CaFe2Si2 (space group I4/mmm), -3% uniaxial strain along [001]; DFT-HSE06; near-Fermi-level density of states (DOS, window half-width ≈ 0.2 eV): 0.401 states/eV per atom; spin polarization P close to the Fermi level: -26.96 %; largest atomic spin magnetic moment: 2.970 Bohr magnetons
orthorhombic Yb2AgAuIn4 intermetallic (space group Amm2), uniaxial [010] strain of +3%, laterally clamped; rMS-RPBEl; near-Fermi-level density of states (DOS, window half-width ≈ 0.2 eV): 0.327 states/eV per atom
Ru4Pt3 (space group Imm2); GAM; near-Fermi-level density of states (DOS, window half-width ≈ 0.2 eV): 1.153 states/eV per atom
Ta3Pd2 (space group I4/mmm), +3% biaxial strain in the (100) plane, other dimensions held; v2-sregTM; near-Fermi-level density of states (DOS, window half-width ≈ 0.2 eV): 0.735 states/eV per atom
hexagonal CaLa2Zn6 intermetallic (space group P6/mmm); DFT-PBEsol; near-Fermi-level density of states (DOS, window half-width ≈ 0.2 eV): 0.746 states/eV per atom
tetragonal Sc5CoGa4 intermetallic (space group P4/mmm), -3% (001) biaxial strain; PBEsol+SOC; near-Fermi-level density of states (DOS, window half-width ≈ 0.2 eV): 0.478 states/eV per atom; largest atomic spin magnetic moment: 0.708 Bohr magnetons; magnitude of the largest atomic orbital magnetic moment: 0.033 Bohr magnetons
V4C3O (space group R-3m); DFT-HSE06; near-Fermi-level density of states (DOS, window half-width ≈ 0.2 eV): 0.351 states/eV per atom
tetragonal Sc3Li4 intermetallic (space group I4/mmm); MS-PBEl; near-Fermi-level density of states (DOS, window half-width ≈ 0.2 eV): 1.009 states/eV per atom
trigonal Fe2Ga3 intermetallic (space group P-3m1); PBEsol+SOC; near-Fermi-level density of states (DOS, window half-width ≈ 0.2 eV): 0.721 states/eV per atom; largest atomic spin magnetic moment: 1.891 Bohr magnetons; magnitude of the largest atomic orbital magnetic moment: 0.067 Bohr magnetons
tetragonal HfZrCN (space group P4mm); OFR2; near-Fermi-level density of states (DOS, window half-width ≈ 0.2 eV): 0.206 states/eV per atom
Ti2V4Pd3 (space group Fmm2), +4.5% shear strain between [010] and [001]; r2SCAN+SOC; near-Fermi-level density of states (DOS, window half-width ≈ 0.2 eV): 1.262 states/eV per atom
tetragonal Pd2CuGa intermetallic (space group P4/mmm), -0.8% (001) biaxial strain; HISS; near-Fermi-level density of states (DOS, window half-width ≈ 0.2 eV): 0.143 states/eV per atom; E_strained − E_unstrained: 1.087 meV/atom; mean in-plane normal stress in the tension-positive convention: -1.572 GPa
tetragonal Ba2CuO2ClBr (space group I4mm), with the lattice vectors of Sr2CuO2ClBr; DFT-r2SCAN; near-Fermi-level density of states (DOS, window half-width ≈ 0.2 eV): 0.111 states/eV per atom
tetragonal vanadium selenide (V5Se4) (space group I4/m), +4.5% strain applied along the [100] axis; DFT (LDA); near-Fermi-level density of states (DOS, window half-width ≈ 0.2 eV): 0.777 states/eV per atom
trigonal RuRh intermetallic (space group P-3m1); optB88-vdW; near-Fermi-level density of states (DOS, window half-width ≈ 0.2 eV): 1.179 states/eV per atom
ZnGeAs2 (space group R3m); DFT-r2SCAN; near-Fermi-level density of states (DOS, window half-width ≈ 0.2 eV): 0.129 states/eV per atom
tetragonal SrRu2Pb2 intermetallic (space group I4/mmm), with the lattice vectors of SrRu2Ge2; WC; near-Fermi-level density of states (DOS, window half-width ≈ 0.2 eV): 0.567 states/eV per atom
trigonal Ge3S2Te4 (space group P3m1), -0.5% (0001) biaxial strain; r2SCAN+rVV10; near-Fermi-level density of states (DOS, window half-width ≈ 0.2 eV): 0.630 states/eV per atom; E_strained − E_unstrained: 0.453 meV/atom; mean in-plane normal stress in the tension-positive convention: -0.554 GPa
ScPt6Ag (space group P4/mmm), +1.6% biaxial strain in the (001) plane; DFT-PBEsol; near-Fermi-level density of states (DOS, window half-width ≈ 0.2 eV): 0.966 states/eV per atom; E_strained − E_unstrained: 6.781 meV/atom; mean in-plane normal stress in the tension-positive convention: 4.120 GPa
hexagonal NbMoIr6 intermetallic (space group P-6m2); LAK; near-Fermi-level density of states (DOS, window half-width ≈ 0.2 eV): 0.468 states/eV per atom
monoclinic tin rhenium sulfide (SnReS4) (space group C2/m), with the lattice vectors of SnReSe4; DFT-r2SCAN; near-Fermi-level density of states (DOS, window half-width ≈ 0.2 eV): 0.378 states/eV per atom; spin polarization P close to the Fermi level: 46.71 %; largest atomic spin magnetic moment: 1.915 Bohr magnetons
tetragonal Ti2FeIr2CuGa2 (space group P-4m2); PBEsol+SOC; near-Fermi-level density of states (DOS, window half-width ≈ 0.2 eV): 0.499 states/eV per atom; largest atomic spin magnetic moment: 1.196 Bohr magnetons; magnitude of the largest atomic orbital magnetic moment: 0.015 Bohr magnetons
monoclinic Ru7Sn3 intermetallic (space group C2/m); DFT-HSE06; near-Fermi-level density of states (DOS, window half-width ≈ 0.2 eV): 0.428 states/eV per atom
orthorhombic TiRuCoAl intermetallic (space group Pmmm); DFT (LDA); near-Fermi-level density of states (DOS, window half-width ≈ 0.2 eV): 0.165 states/eV per atom; mean carrier speed at the Fermi energy: 3.303 10⁵ m/s; Hill shear modulus: 122.1 GPa; polycrystalline Young's modulus (Hill): 311.1 GPa; Poisson's ratio (Voigt–Reuss–Hill average): 0.274; polycrystalline longitudinal elastic wave velocity vl: 7.082 km/s
tetragonal magnesium rhodium cobalt carbide (MgRhCo2C) (space group P4/mmm), (001) in-plane biaxial strain of +2.25%, no out-of-plane cell relaxation; DFT (LDA) (remark: doubtful: the smearing may have much effect on the result); near-Fermi-level density of states (DOS, window half-width ≈ 0.2 eV): 0.907 states/eV per atom; spin polarization P close to the Fermi level: -34.15 %; largest atomic spin magnetic moment: 0.384 Bohr magnetons; magnetocrystalline anisotropy per atom (positive favours an easy axis over an easy plane): -0.019 meV/atom; MAE per unit volume (positive for easy-axis anisotropy): -0.252 MJ/m³; orbital moment of the most magnetic element: 0.005 Bohr magnetons
orthorhombic CrIr2Co intermetallic (space group Pmmn); DFT-r2SCAN; near-Fermi-level density of states (DOS, window half-width ≈ 0.2 eV): 0.892 states/eV per atom
MgCu2-type YbPt2; TPSS; near-Fermi-level density of states (DOS, window half-width ≈ 0.2 eV): 0.756 states/eV per atom
trigonal AgAu2CuIn2 intermetallic (space group P3m1); DFT (LDA); near-Fermi-level density of states (DOS, window half-width ≈ 0.2 eV): 0.263 states/eV per atom
rhombohedral Al2W3 intermetallic (space group R-3m); r2SCAN+rVV10; near-Fermi-level density of states (DOS, window half-width ≈ 0.2 eV): 0.476 states/eV per atom
cubic hafnium ruthenium iron germanide (HfRuFeGe) (space group F-43m); rev-vdW-DF2; near-Fermi-level density of states (DOS, window half-width ≈ 0.2 eV): 0.140 states/eV per atom
tetragonal MoAu4 intermetallic (space group I4/m); DFT-r2SCAN; near-Fermi-level density of states (DOS, window half-width ≈ 0.2 eV): 1.016 states/eV per atom
hexagonal plutonium monosulfide (space group P63/mmc), initial structure: NiAs type; DFT (LDA); near-Fermi-level density of states (DOS, window half-width ≈ 0.2 eV): 2.957 states/eV per atom; mean carrier speed at the Fermi energy: 0.876 10⁵ m/s; spin polarization P close to the Fermi level: 87.69 %; largest atomic spin magnetic moment: 5.283 Bohr magnetons